DFT results

Q: What does PET-OMat-S (machine-learned potential) give for Ti2Nb4Ni5Ru in I4mm (remark: doubtful: the cell and its end members may not have kept one structure)?
A: The mixing enthalpy with respect to P4/mmm TiNb₂Ru₃ and P4/mmm TiNb₂Ni₃ is 1.730 meV per atom.